Q: What does one-shot HSE06 on r2SCAN+rVV10 orbitals and geometries give for an isolated slab with 6 metal-atom layers built from bulk antipolar Pbca ZrO2 in the (001) orientation (HF adsorbed on both surfaces at 2 per 53 Å² each, indexed to lattice parameters 10.1, 5.3 and 5.1 Å) (remark: not checked against measurements; sensitive to the arrangement of H; the k-mesh can miss a band edge)?
A: The ionisation energy (mean of both faces) is 8.09 eV, the electron affinity (mean of both faces) is 2.40 eV and the theoretical band gap (counting any surface states) is 5.69 eV.

Q: What does r2SCAN+rVV10 give for a freestanding (001)-oriented monoclinic ZrO2 (P21/c) thin film with a thickness of 6 cation layers (p(2×1), clean surfaces, 1 Ti on Zr sites per 54 Å², dopants in the top cation layer) (remark: not checked against measurements; the k-mesh can miss a band edge)?
A: The ionisation energy (face near the dopants) is 8.02 eV, the ionisation energy (far face) is 8.11 eV, the electron affinity (face near the dopants) is 3.88 eV, the electron affinity (far face) is 3.98 eV and the theoretical band gap (counting any surface states) is 4.14 eV.

Task: estimate the one-shot HSE06 on r2SCAN+rVV10 orbitals and geometries result for a freestanding (111)-oriented monoclinic ZrO2 (P21/c) thin film with a thickness of 6 cation layers (bare, doped with 1 La for Zr and 1 interstitial H per 49 Å² cell, dopants in the middle layers) (remark: not checked against measurements; the k-mesh can miss a band edge).
Answer: ionisation energy (face with the higher vacuum level) 7.85 eV, ionisation energy (face with the lower vacuum level) 7.81 eV, electron affinity (face with the higher vacuum level) 2.50 eV, electron affinity (face with the lower vacuum level) 2.46 eV and theoretical band gap (counting any surface states) 5.35 eV

Q: What does r2SCAN+rVV10 give for a free-standing (100) slab of polar orthorhombic (Pca21) ZrO2 with 6 cation layers (Ba-doped in the outermost cation plane, 1 Zr replaced and 1 O removed per 1×2 cell of 51 Å², no adsorbates, polar axis c) (remark: not checked against measurements; the doped film is only metastable; the k-mesh can miss a band edge)?
A: The ionisation energy (face near the dopants) is 5.84 eV, the ionisation energy (far face) is 7.58 eV, the electron affinity (face near the dopants) is 2.04 eV, the electron affinity (far face) is 3.78 eV and the theoretical band gap (counting any surface states) is 3.80 eV.

Q: What does r2SCAN+rVV10 give for a freestanding (-111)-oriented monoclinic Hf0.5Zr0.5O2 (P21/c) thin film with a thickness of 6 cation layers (Hf and Zr in alternate planes, bare, 2 Ga on Hf sites and 1 O vacancy per 44 Å² cell, dopants in the outermost cation layer) (remark: not checked against measurements; the k-mesh can miss a band edge)?
A: The ionisation energy (face near the dopants) is 6.99 eV, the ionisation energy (far face) is 6.84 eV, the electron affinity (face near the dopants) is 3.09 eV, the electron affinity (far face) is 2.93 eV and the theoretical band gap (counting any surface states) is 3.90 eV.

Q: What does r2SCAN+rVV10 give for a free-standing (101) slab of polar orthorhombic (Pca21) HfO2 with 8 cation layers (polar c axis, coverage of 4 H2O per 36 Å² on each face) (remark: not checked against measurements; it may have no barrier to the lower form; some molecules are loosely bound and turn easily; sensitive to the arrangement of H; only metastable; the k-mesh can miss a band edge)?
A: The ionisation energy (polarization's negative face) is 6.01 eV and the electron affinity (polarization's negative face) is 2.62 eV.

Q: What does r2SCAN+rVV10 give for a free-standing (111) film of 4 cation layers cut from brookite (Pbca) TiO2 (indexed on a 9.2 × 5.4 × 5.1 Å cell, with 4 HF taken up on each face per 74 Å² cell) (remark: not checked against measurements; sensitive to the arrangement of H; the k-mesh can miss a band edge)?
A: The ionisation energy (mean of both faces) is 8.21 eV, the electron affinity (mean of both faces) is 5.31 eV and the theoretical band gap (counting any surface states) is 2.90 eV.

Q: What does one-shot HSE06 on r2SCAN+rVV10 orbitals and geometries give for a free-standing (100) film of 6 cation layers cut from polar orthorhombic (Pca21) HfO2 (polar axis c, 1×2 cell, bare, doped with 1 Ba for Hf and 1 O vacancy per 51 Å² cell, dopants in the middle layers) (remark: not checked against measurements; the k-mesh can miss a band edge)?
A: The ionisation energy (face with the higher vacuum level) is 8.44 eV, the ionisation energy (face with the lower vacuum level) is 7.49 eV, the electron affinity (face with the higher vacuum level) is 3.75 eV, the electron affinity (face with the lower vacuum level) is 2.80 eV and the theoretical band gap (counting any surface states) is 4.69 eV.

Task: estimate the r2SCAN+rVV10 result for a free-standing (100) slab of polar orthorhombic (Pca21) Hf0.5Zr0.5O2 with 6 cation layers (polar axis c, Hf and Zr in alternate planes, 1×2 cell, bare, doped with 1 Ta for Hf and 1 N for O per 51 Å² cell, dopants in the second cation layer at the face with the lower vacuum level before doping) (remark: not checked against measurements; the doped film is only metastable; the k-mesh can miss a band edge).
Answer: ionisation energy (face with the higher vacuum level before doping) 7.58 eV, ionisation energy (face with the lower vacuum level before doping) 7.32 eV, electron affinity (face with the higher vacuum level before doping) 3.81 eV, electron affinity (face with the lower vacuum level before doping) 3.54 eV and theoretical band gap (counting any surface states) 3.78 eV

Q: What does r2SCAN+rVV10 give for a free-standing (110)-cut membrane of rutile-structured GeO2 (P42/mnm) comprising 6 cationic layers (2×1 cell, bare faces, 2 scandium in place of germanium and 1 oxygen vacancy per 36 Å² cell, dopants in the first cation layer from the surface) (remark: not checked against measurements; the k-mesh can miss a band edge)?
A: The ionisation energy (face near the dopants) is 7.23 eV, the ionisation energy (far face) is 8.19 eV, the electron affinity (face near the dopants) is 5.05 eV, the electron affinity (far face) is 6.00 eV and the theoretical band gap (counting any surface states) is 2.18 eV.

Task: estimate the r2SCAN+rVV10 result for a freestanding (010)-oriented monoclinic Hf0.5Zr0.5O2 (P21/c) thin film with a thickness of 6 cation layers (planes occupied alternately by Hf and Zr, each termination modified by 1 × (2 N instead of 3 O) in a 27 Å² cell) (remark: not checked against measurements; the k-mesh can miss a band edge).
Answer: ionisation energy (face with the higher vacuum level) 5.62 eV, electron affinity (face with the higher vacuum level) 2.88 eV and theoretical band gap (counting any surface states) 2.74 eV

Q: What does r2SCAN+rVV10 give for a free-standing (111) slab of polar orthorhombic (Pca21) Hf0.5Zr0.5O2 with 6 cation layers (polar axis c, Hf and Zr in alternate planes, with 1 × (OH⁻ added on the positive face and H⁺ added on the negative face), doped with 1 La for Hf and 1 interstitial H per 45 Å² cell, dopants in the outermost cation layer at the polarization's positive face) (remark: not checked against measurements; sensitive to the arrangement of H; the k-mesh can miss a band edge)?
A: The ionisation energy (polarization's positive face) is 6.21 eV, the ionisation energy (polarization's negative face) is 6.28 eV, the electron affinity (polarization's positive face) is 1.81 eV, the electron affinity (polarization's negative face) is 1.89 eV and the theoretical band gap (counting any surface states) is 4.40 eV.

Task: estimate the one-shot HSE06 on r2SCAN+rVV10 orbitals and geometries result for an unsupported (10-10) nanosheet of 6 cation layers taken from the wurtzite polymorph of ZnO (P6_3mc) ((2×1) slab cell, clean, 1 In-for-Zn and 1 N-for-O substitutions per 34 Å² surface unit cell, dopants in the subsurface cation layer (second from the surface)) (remark: not checked against measurements; the k-mesh can miss a band edge).
Answer: ionisation energy (face near the dopants) 6.77 eV, ionisation energy (far face) 6.78 eV, electron affinity (face near the dopants) 4.62 eV, electron affinity (far face) 4.63 eV and theoretical band gap (counting any surface states) 2.16 eV

Q: What does one-shot HSE06 on r2SCAN+rVV10 orbitals and geometries give for the 6-cation-layer CeO2(111) slab (fluorite, Fm-3m) in vacuum (1×2 cell with bare faces: 2 Gd substituted for Ce, 1 V_O, 102 Å² cell, dopant layer = 2nd cation layer from the surface) (remark: not checked against measurements; the k-mesh can miss a band edge; 4f levels left out)?
A: The ionisation energy (face near the dopants) is 6.73 eV and the ionisation energy (far face) is 7.18 eV.

Q: What does one-shot HSE06 on r2SCAN+rVV10 orbitals and geometries give for a free-standing (001) slab of polar orthorhombic (Pca21) ZrO2 with 6 cation layers (bulk polarization along c, 1×2 supercell (53 Å²) containing 1 Be in place of Zr in the central layers and 1 O vacancy, with 2 OH⁻ bound to the positive termination and as many H⁺ to the negative) (remark: not checked against measurements; sensitive to the arrangement of H; the k-mesh can miss a band edge)?
A: The ionisation energy (polarization's positive face) is 7.30 eV, the ionisation energy (polarization's negative face) is 7.94 eV, the electron affinity (polarization's positive face) is 2.20 eV, the electron affinity (polarization's negative face) is 2.84 eV and the theoretical band gap (counting any surface states) is 5.10 eV.

Task: estimate the r2SCAN+rVV10 result for a freestanding (001)-oriented monoclinic ZrO2 (P21/c) thin film with a thickness of 6 cation layers (p(2×1), clean surfaces, 1 substitutional Ta at Zr sites with 1 N at O sites per 54 Å² cell, dopants in the surface cation layer) (remark: not checked against measurements; the k-mesh can miss a band edge).
Answer: ionisation energy (face near the dopants) 7.54 eV, ionisation energy (far face) 7.80 eV, electron affinity (face near the dopants) 3.64 eV, electron affinity (far face) 3.90 eV and theoretical band gap (counting any surface states) 3.91 eV